Simulation summary

Task: estimate the DFT-HSE06 result for the O-Hf pair (O_i–Hf_Al) in alpha-aluminum(III) oxide in R-3c (charge +2, spin 1/2, about C1 symmetry, nucleus: Al with 6 O at 1.75 to 1.93 Å, 1.78 Å from the atom with the most spin) (remark: the isotropic part lacks core polarization).
Answer: isotropic ²⁷Al HFCC -24.4 MHz and b(²⁷Al) = (A∥ − A_iso)/2 0.96 MHz

Q: What does r²SCAN on HSE06 geometries give for B on Al's site next to Zr on Al's site in wurtzite AlN in P63mc (charge -1, spin 1, about Cs symmetry, nucleus: Al with 4 N at 1.83 to 1.92 Å, 3.45 Å from the atom with the most spin, mean of 2 alike) (remark: sensitive to the k-mesh; the isotropic part lacks core polarization)?
A: The isotropic ²⁷Al HFCC is 12.0 MHz and the b(²⁷Al) = (A∥ − A_iso)/2 is 0.67 MHz.